Calculated properties

Crystal  Case  Functional  Remark  Result
Rh(cyclo[CCH2CH2CHCHCH2CH2CH])(EtCp) adsorbed on Rh(100)  -  r2SCAN+rVV10//rev-vdW-DF2  the same calculation in rev-vdW-DF2 missed its lab check; an adsorbate's ring lies on the surface, and has nearly left its metal; some starts fell apart, so it may be short-lived  formation energy referenced to solid Rh and gas-phase CH4 and H2 12.55 eV
CH3CHI adsorbed on Mo(110) precovered with 5.3 Br per nm²  1.12 nm² cell  rev-vdW-DF2  this method missed its lab check on clean surfaces; an adsorbed state may be short-lived  E_form (ref. CH4(g), HI(g), H2(g)) 3.09 eV
oxygen vacancy (V_O) in amorphous indium tin oxide with In:Sn = 1:1  mean over sites, Fermi level at the conduction band minimum, against ½O2  HSE06 (relaxed in HSE06)  a learned potential made the glass; not checked against measurements; some of its traps are shallow in r2SCAN, and may ionise in a larger cell  formation energy of the defect in the 0 charge state 2.98 eV
V_O near the SiO2/Si0.75Ge0.25(110) interface, Si0.75Ge0.25 strained to Si  in a-SiO2, 5.1 Å from interface 1, site bonded to 2 Si, EF at the Si0.75Ge0.25 VBM, referenced to molecular O2  HSE  one site in one model; not checked against measurements  formation energy, charge state 0 5.44 eV
COOH/Ru(10-15) precovered with dmpd at a density of 1.2 nm⁻²  1.69 nm² cell, dmpd: 2,4-dimethylpentadienyl  rev-vdW-DF2  this method missed its lab check on clean surfaces  E_form (ref. H2O(g), CH4(g), H2(g)) 0.82 eV
H_i near the a-SiO2/1L-MoS2 interface  0.4 Å into the monolayer MoS2 from interface 1, bonded to 1 O at charge +1, bonded to 1 H at charge -1, Fermi level at the VBM of monolayer MoS2, against H2 molecules  HISS  one site in one model; not checked against measurements  formation energy, charge state 0 1.51 eV
V_Ga near the Al2SiO5/GaN(0001) interface  6.1 Å deep into the GaN at interface 1 (Ga-face (0001) GaN vs Al2SiO5), site with 4 N neighbours, Fermi energy at the GaN VBM, α-Ga as the Ga reservoir  HSE  one site in one model; a broken-symmetry spin state; a hybrid's energy for a metal is a doubtful reference; not checked against measurements  formation energy, charge state +1 7.14 eV
CH2C(CH)CH2 adsorbed on Al/Cu-terminated η2-CuAl(001) (axes b < c < a)  -  RPBE//rev-vdW-DF2  the same calculation in rev-vdW-DF2 missed its lab check  reaction energy of formation from gaseous CH4 and gaseous H2 4.68 eV
adsorbed Al(C2H5) on θ-CuAl2(101) with mixed Al/Cu termination  -  optB88-vdW//rev-vdW-DF2  the same calculation in rev-vdW-DF2 missed its lab check  formation energy referenced to solid Al and gas-phase CH4 and H2 0.85 eV
F interstitial in amorphous In2O3  site where it relaxes to a fluoride ion in the -1 charge state, d(F–In) = 2.17, 2.19, 2.59 Å, EF = EC, μ_F = ½E(F2)  r²SCAN  a learned potential made the glass; not checked against measurements; one site in one model  formation energy of the defect in the -1 charge state -2.67 eV
Ge vacancy near the interface in a HfO2/SiO2/Si0.75Ge0.25(001) stack, Si0.75Ge0.25 strained to Si  1.7 Å into the Si0.75Ge0.25 from interface 4, the lower (001) face of Si0.75Ge0.25 against SiO2, at a site bonded to 4 Si, Fermi level at the VBM of Si0.75Ge0.25, against Ge  HISS  one site in one model; includes a wider rearrangement of the stack; the defect moves or rebonds away from this site; not checked against measurements  formation energy, charge state 0 1.32 eV; formation energy, charge state -1 2.88 eV
O2 as a molecular interstitial in an amorphous oxide with cation composition In:Zn = 2:1  at a site beside a void where it rests at charge 0 as a triplet O2 molecule, with O bonded to Zn at 2.45 Å, and O bonded to In at 2.59 Å, Fermi level at the conduction band minimum, against O2 gas  HISS  a learned potential made the glass; not checked against measurements, and a related check on crystals missed; without dispersion; one site in one model  formation energy of the defect in the -2 charge state 0.07 eV
adsorbed SiH3SiH2SiH2 on Si-terminated TaSi2(10-12) carrying 6.5 pre-adsorbed I per nm²  slab cell with a surface area of 1.53 nm²  RPBE//rev-vdW-DF2  the same calculation in rev-vdW-DF2 missed its lab check on clean surfaces; an adsorbed state may be short-lived; the search may have missed a lower arrangement of the layer  reaction energy of formation from gaseous SiH4 and gaseous H2 2.22 eV; adsorption energy relative to that on the clean surface (positive = destabilized) 2.59 eV
CH2CH(CH2)NH* on Al-terminated NiAl(100)  -  rev-vdW-DF2  this method missed its lab check  E_form (ref. CH4(g), NH3(g), H2(g)) 0.11 eV
As_Ga near the Al2O3/In0.5Ga0.5As(001) heterointerface on the cation-terminated face  0.6 Å into the In0.5Ga0.5As from interface 1, the upper cation-terminated (001) face of In0.5Ga0.5As against Al2O3, at a site bonded to 2 As + 2 O, Fermi level at the VBM of In0.5Ga0.5As, against grey As and α-Ga  HISS  one site in one model; a hybrid's energy for a metal is a doubtful reference; not checked against measurements  formation energy, charge state +2 0.87 eV; formation energy, charge state -1 3.84 eV; formation energy, charge state -2 5.76 eV
NH2N* on Pt(111)  -  optB88-vdW//rev-vdW-DF2  the same calculation in rev-vdW-DF2 missed its lab check  reaction energy of formation from gaseous NH3 and gaseous H2 1.39 eV
SiH2I adsorbed on Si-terminated tetragonal WSi2(112) precovered with 4.0 N(CH3)2 per nm²  slab cell with a surface area of 1.24 nm²  RPBE//rev-vdW-DF2  the same calculation in rev-vdW-DF2 missed its lab check on clean surfaces  E_form (ref. SiH4(g), HI(g), H2(g)) -0.10 eV
oxygen interstitial (O_i) in the vicinity of the Si(001)–SiO2 interface (structural model 3)  0.1 Å inside the Si at interface 1, bonds to 2 Si in the 0 charge state and to 2 Si in the -2 charge state, Fermi level at Si VBM, against molecular O2  HSE  one site in one model; its rebonding leaves an atom further out short of a bond; not checked against measurements  formation energy, charge state -1 -0.04 eV; formation energy, charge state -2 1.03 eV
atomic Si adsorbed on Ru/Si-terminated CsCl-type RuSi(110) precovered with 14.4 Si per nm²  slab cell with a surface area of 0.97 nm²  r2SCAN+rVV10//rev-vdW-DF2  the same calculation in rev-vdW-DF2 missed its lab check on clean surfaces; the surface itself rearranges; an adsorbed state may be short-lived  reaction energy of formation from gaseous SiH4 and gaseous H2 0.27 eV; adsorption energy relative to that on the clean surface (positive = destabilized) 0.19 eV
CH3NH/RuAl(110) with mixed Al/Ru termination  -  optB88-vdW//rev-vdW-DF2  the same calculation in rev-vdW-DF2 missed its lab check  E_form (ref. CH4(g), NH3(g), H2(g)) 0.25 eV
As vacancy in the interfacial region of pseudomorphic In0.5Al0.5As on In0.5Ga0.5As(001)  8.1 Å into the In0.5Al0.5As from interface 2, at a site bonded to 2 Al + 2 In, Fermi level at the VBM of In0.5Ga0.5As, against grey As  HISS  one site in one model; the defect moves or rebonds away from this site; not converged with the cell's size; not checked against measurements  formation energy, charge state -3 7.66 eV
cyclo[CCCHCHCH] on the Al-terminated (110) surface of D0₂₃ ZrAl3  -  RPBE//rev-vdW-DF2  the same calculation in rev-vdW-DF2 missed its lab check  reaction energy of formation from gaseous CH4 and gaseous H2 7.11 eV
CH3CH(CH3)O* on Co(0001)  -  optB88-vdW//rev-vdW-DF2  the same calculation in rev-vdW-DF2 missed its lab check  E_form (ref. CH4(g), H2O(g), H2(g)) 0.97 eV
interstitial Si near the interface of HfO2/SiO2 on Si(001)  2.6 Å into the amorphous SiO2 from interface 1, the upper (001) face of Si against SiO2, bonded to 2 O at charge +2, bonded to 1 O + 2 Si at charge -2, Fermi level at the VBM of Si, against Si  r²SCAN  one site in one model; not checked against measurements  formation energy, charge state +1 2.71 eV